DFT results

sanguite (CuKCl3) (#14) | r²SCAN+rVV10 | bulk modulus 22 GPa
NbTaCS2 (#156) | r²SCAN+rVV10 | bulk modulus 76 GPa